Computed values

Within HSE06, Sn on Zn's site next to a vacancy of Zn in wurtzite ZnO in P63mc (charge +1, spin 1/2, about C1 symmetry, nucleus: Zn with 4 O at 1.93 to 2.00 Å, 2.0 Å from the atom with the most spin) is found to have a quadrupole coupling eQVzz/h of ⁶⁷Zn of 17.9 MHz, a field-gradient asymmetry η of 0.42, a net spin on the atom (in its Voronoi cell) of 0.005 electrons, a net s spin on the atom (in its PAW sphere) of -0.005 electrons, a net p spin on the atom (in its PAW sphere) of -0.006 electrons and a net d spin on the atom (in its PAW sphere) of 0.016 electrons.

Hydrogen in an interstitial position next to fluorine in an interstitial position in InGaZnO<sub>4</sub> in P2/m (Ga and Zn ordered in rows, charge +1, spin 1/2, about C1 symmetry, nucleus: Zn with 4 O at 1.96 to 2.02 Å, 2.02 Å from the atom with the most spin) was studied in DD-PBE0 on HSE06 geometries (remark: a lower, rearranged state exists), where its quadrupole coupling eQVzz/h of ⁶⁷Zn equals 13.8 MHz and its net spin on the atom (in its Voronoi cell) equals 0.003 electrons.